First-principles data

With r2SCAN, we obtain for CuBS2 (space group P21) an average phonon frequency of the Cu atoms of 127 cm^-1, an average phonon frequency of the B atoms of 581 cm^-1 and an average phonon frequency of the S atoms of 300 cm^-1.
Calculations on D022 tantalum trialuminide with r2SCAN yield a phonon band centre of 255 cm^-1, a ΘD from the first moment of the phonon DOS of 490 K, a width of the widest forbidden frequency range between phonon bands of 0 cm^-1, a phonon zero-point energy EZP of 47.5 meV atom⁻¹ and a constant-volume specific heat (Cv, 298 K) of 0.332 J/(g K).
Calculations on CuSi2P3 (space group Imm2) with r2SCAN yield an average phonon frequency of the Cu atoms of 158 cm^-1, an average phonon frequency of the Si atoms of 348 cm^-1 and an average phonon frequency of the P atoms of 321 cm^-1.
Calculations on CaV2O6 (calcium metavanadate) (space group C2/m) with r2SCAN yield an average phonon frequency of the Ca atoms of 206 cm^-1, an average phonon frequency of the V atoms of 366 cm^-1 and an average phonon frequency of the O atoms of 442 cm^-1.
Calculations on SnZnCu2Se3S (space group Cm) with r2SCAN yield an average phonon frequency of the Cu atoms of 117 cm^-1, an average phonon frequency of the Zn atoms of 139 cm^-1, an average phonon frequency of the Sn atoms of 138 cm^-1, an average phonon frequency of the Se atoms of 156 cm^-1 and an average phonon frequency of the S atoms of 263 cm^-1.
Calculations on CaBa2B6O12 (space group R-3) with r2SCAN yield an average phonon frequency of the Ba atoms of 96 cm^-1, an average phonon frequency of the Ca atoms of 227 cm^-1, an average phonon frequency of the B atoms of 908 cm^-1 and an average phonon frequency of the O atoms of 515 cm^-1.
Calculations on Ti2Y2LiO5S2 (space group Immm) with r2SCAN yield a phonon band centre of 313 cm^-1, a ΘD from the first moment of the phonon DOS of 600 K, a width of the widest forbidden frequency range between phonon bands of 0 cm^-1, a phonon zero-point energy EZP of 58.2 meV atom⁻¹ and a constant-volume specific heat (Cv, 298 K) of 0.573 J/(g K).
Calculations on Ge2SiO6 (space group C2/c) with r2SCAN yield an average phonon frequency of the Ge atoms of 306 cm^-1, an average phonon frequency of the Si atoms of 585 cm^-1 and an average phonon frequency of the O atoms of 508 cm^-1.